Simulation summary

Within LC-ωPBE-D3(BJ)/SMD//B3LYP-D4 with no outer waters, the aqueous equilibrium [Sb(HO2)(OH)5]⁻ + H2O2 ⇌ [Sb(HO2)2(OH)4]⁻ + H2O (ligand, in any protonation state: peroxide) (remark: not checked against measurements, and ωB97M-V/SMD's mean absolute error on binding constants is 8.1 log units) is found to have a decimal logarithm of the equilibrium constant K at 25 °C of -1.3. Within PBE0-D3(BJ), gaseous IrO2 is found to have a μD of 0.52 D, a HOMO energy of -8.54 eV, a calculated HOMO–LUMO energy gap of 3.10 eV, a zero-point vibrational energy (ZPVE) of 13.0 kJ mol⁻¹ and a standard entropy S° at 298 K of 278 J/(mol K). Within PBEsol ΔSCF on r2SCAN geometries, a Ta atom (bonded to 5 O at 1.83 to 2.18 Å; 3.3 Å into the amorphous Ta2O5 from the electrode's outer plane) in a stack of amorphous Ta2O5 capacitor with TiN(001) electrodes and 5.2 excess O atoms per nm² (remark: atoms' shifts narrowly missed their lab check; one small model of the interface; a final state screened by an electron from the metal, up to 1 eV under the poorly screened one; the shift's zero is unsure by a few tenths of an eV) is found to have a Ta 4f binding energy shift relative to the average in amorphous Ta2O5 at 3 to 5.5 Å from the metal of -0.15 eV, an initial-state part of the Ta 4f XPS chemical shift, measured from the mean peak position 3–5.5 Å away from the metal in the amorphous Ta2O5 of 0.06 eV and a final-state contribution to the Ta 4f core-level shift relative to the mean line in amorphous Ta2O5 3 to 5.5 Å from the metal of -0.21 eV. the gas-phase ion-pair formation e⁻ + Si(OMe)4 → Si(OMe)3⁺ + OCH3⁻ + e⁻ was studied in CCSD(T)//ωB97X-D3(BJ) (remark: not checked against measurements), where its Eth (thermochemical, 0 K) equals 9.91 eV.